Calculated properties

| Compound | Symmetry | Functional | Heat of formation [eV atom⁻¹] |
|---|---|---|---|
| CuNiMn2O6 | R3, #146 | r2SCAN+U | -1.53 |
| GaAl4Sb5O20 | I4_1md, #109 | r²SCAN | -2.21 |
| cubic BAs | F-43m | r2SCAN+rVV10 | -0.12 |
| TlGe2IBr4 | I4/mcm, #140 | r²SCAN | -0.61 |